{"formula": "In1 La1 Ni1", "sg": "C2/m, no. 12", "xc": "r²SCAN", "In 5s electron count per atom (filled states)": 1.1, "centroid of the occupied In 5s PDOS (EF = 0) [eV]": -5.98, "In 5p electron count per atom (filled states)": 2.2, "centroid of the occupied In 5p PDOS (EF = 0) [eV]": -2.22}
{"formula": "Ag1 Li2 Pa1 S4", "sg": "P2/m, no. 10", "xc": "r²SCAN", "Ag 4d electron count per atom (filled states)": 9.8, "normalized first moment of the occupied Ag 4d projected density of states about the VBM [eV]": -3.47, "Pa 6d electron count per atom (filled states)": 2.7, "Pa 5f electron count per atom (filled states)": 1.7, "normalized first moment of the occupied Pa 5f projected density of states about the VBM [eV]": -2.14, "S 3p electron count per atom (filled states)": 4.7}
{"formula": "Br6 Hg1 In2 Zr1", "sg": "R3, no. 146", "xc": "r2SCAN+rVV10", "Br 4p electron count per atom (filled states)": 5.3, "normalized first moment of the occupied Br 4p projected density of states about the VBM [eV]": -2.62}
{"formula": "Al2 Fe1 Ga1 Ir2 Ti3", "sg": "Amm2, no. 38", "xc": "r²SCAN", "Ti 3d electron count per atom (filled states)": 2.8, "centroid of the occupied Ti 3d PDOS (EF = 0) [eV]": -2.08, "Fe 3d electron count per atom (filled states)": 6.9, "centroid of the occupied Fe 3d PDOS (EF = 0) [eV]": -2.18, "Ir 5d electron count per atom (filled states)": 8.0, "centroid of the occupied Ir 5d PDOS (EF = 0) [eV]": -3.25}
{"formula": "Mg8 Zr1", "sg": "I4/mmm, no. 139", "xc": "r²SCAN", "Zr 4d electron count per atom (filled states)": 3.9, "centroid of the occupied Zr 4d PDOS (EF = 0) [eV]": -1.13}
{"formula": "Ba3MoN3", "sg": "P63/m", "xc": "r2SCAN+rVV10", "Ba 5p electron count per atom (filled states)": 6.0, "centroid of the occupied Ba 5p PDOS (EF = 0) [eV]": -13.91, "Mo 4d electron count per atom (filled states)": 4.3, "centroid of the occupied Mo 4d PDOS (EF = 0) [eV]": -3.95, "N 2p electron count per atom (filled states)": 4.3, "centroid of the occupied N 2p PDOS (EF = 0) [eV]": -3.54}
{"formula": "Au1 Cl3 Cs8 I4", "sg": "R-3m, no. 166", "xc": "r2SCAN+rVV10", "Cs 5p electron count per atom (filled states)": 6.0, "normalized first moment of the occupied Cs 5p projected density of states about the VBM [eV]": -7.28, "Au 5d electron count per atom (filled states)": 10, "normalized first moment of the occupied Au 5d projected density of states about the VBM [eV]": -1.15, "I 5p electron count per atom (filled states)": 5.7, "normalized first moment of the occupied I 5p projected density of states about the VBM [eV]": -0.75}
{"formula": "Li2PbPaCl8", "sg": "P-1", "xc": "r2SCAN+rVV10", "Pb 6s electron count per atom (filled states)": 2.0, "normalized first moment of the occupied Pb 6s projected density of states about the VBM [eV]": -7.93, "Pb 6p electron count per atom (filled states)": 1.2, "Pa 6d electron count per atom (filled states)": 2.1, "Pa 5f electron count per atom (filled states)": 1.8, "normalized first moment of the occupied Pa 5f projected density of states about the VBM [eV]": -1.56}
{"formula": "Cl6 Cs2 K1 Y1", "sg": "P21/c, no. 14", "xc": "r2SCAN+rVV10", "Cs 5p electron count per atom (filled states)": 6.0, "normalized first moment of the occupied Cs 5p projected density of states about the VBM [eV]": -5.70, "K 3p electron count per atom (filled states)": 6.0, "normalized first moment of the occupied K 3p projected density of states about the VBM [eV]": -10.70, "Y 4d electron count per atom (filled states)": 1.6, "Cl 3p electron count per atom (filled states)": 5.6}
{"formula": "Ag1 Au2 Mg4", "sg": "R-3m, no. 166", "xc": "r²SCAN", "Ag 4d electron count per atom (filled states)": 9.9, "centroid of the occupied Ag 4d PDOS (EF = 0) [eV]": -5.42, "Au 5d electron count per atom (filled states)": 9.8, "centroid of the occupied Au 5d PDOS (EF = 0) [eV]": -5.19}
{"formula": "As4 Au1 La2 Pt3", "sg": "P-4m2, no. 115", "xc": "r²SCAN", "La 5d electron count per atom (filled states)": 2.1, "centroid of the occupied La 5d PDOS (EF = 0) [eV]": -3.21, "La 4f electron count per atom (filled states)": 0.2, "centroid of the occupied La 4f PDOS (EF = 0) [eV]": -2.01, "Pt 5d electron count per atom (filled states)": 8.8, "centroid of the occupied Pt 5d PDOS (EF = 0) [eV]": -3.94}
{"formula": "Hf4AsTe5", "sg": "C2/m", "xc": "r2SCAN+rVV10", "Te 5s electron count per atom (filled states)": 1.7, "centroid of the occupied Te 5s PDOS (EF = 0) [eV]": -11.60, "Te 5p electron count per atom (filled states)": 4.4, "centroid of the occupied Te 5p PDOS (EF = 0) [eV]": -3.19}
{"formula": "Al3 Ir2 La1", "sg": "C2/m, no. 12", "xc": "r²SCAN", "La 5d electron count per atom (filled states)": 2.1, "centroid of the occupied La 5d PDOS (EF = 0) [eV]": -2.72, "La 4f electron count per atom (filled states)": 0.2, "centroid of the occupied La 4f PDOS (EF = 0) [eV]": -1.89, "Ir 5d electron count per atom (filled states)": 8.2, "centroid of the occupied Ir 5d PDOS (EF = 0) [eV]": -2.84}
{"formula": "As4 Hf1 Pd4 Ti2", "sg": "Pm, no. 6", "xc": "r²SCAN", "As 4s electron count per atom (filled states)": 1.6, "centroid of the occupied As 4s PDOS (EF = 0) [eV]": -12.04, "As 4p electron count per atom (filled states)": 3.7, "centroid of the occupied As 4p PDOS (EF = 0) [eV]": -4.17}
{"formula": "LaYAgAu", "sg": "Amm2", "xc": "r²SCAN", "Ag 4d electron count per atom (filled states)": 9.7, "centroid of the occupied Ag 4d PDOS (EF = 0) [eV]": -5.47, "Au 5d electron count per atom (filled states)": 9.5, "centroid of the occupied Au 5d PDOS (EF = 0) [eV]": -5.00}
{"formula": "B2 Ru5 Sc1 Ta2", "sg": "Cmmm, no. 65", "xc": "r²SCAN", "Sc 3d electron count per atom (filled states)": 1.8, "centroid of the occupied Sc 3d PDOS (EF = 0) [eV]": -2.02, "Ta 5d electron count per atom (filled states)": 3.7, "centroid of the occupied Ta 5d PDOS (EF = 0) [eV]": -2.97, "Ru 4d electron count per atom (filled states)": 7.3, "centroid of the occupied Ru 4d PDOS (EF = 0) [eV]": -2.77}